Computed values

At the r²SCAN level, the Ca-Y-Rh compound CaYRh2 in P4/mmm shows an average Ca Bader charge of 1.28 e, an average Y Bader charge of 1.59 e and an average Rh Bader charge of -1.44 e.